Simulation summary

Task: estimate the DFT-r2SCAN result for A-type Gd$_2$O$_3$ (ε$_{biax}$ = +1% in the (0001) plane).
Answer: electron effective mass 0.76 m_e

Q: What does DFT-PBEsol give for ZnMgO$_2$ in #8 (ε$_{biax}$ = +1.5% in the (001) plane)?
A: The electron effective mass is 0.26 m_e.

Q: What does DFT-PBE give for YSc2InN4 in R3m (+0.75% biaxial strain in the (0001) plane)?
A: The electron effective mass is 0.43 m_e.

Task: estimate the PBE+D3(BJ) result for ZnCdTe$_2$ in #156 (ε$_{biax}$ = +0.8% in the (0001) plane).
Answer: electron effective mass 0.08 m_e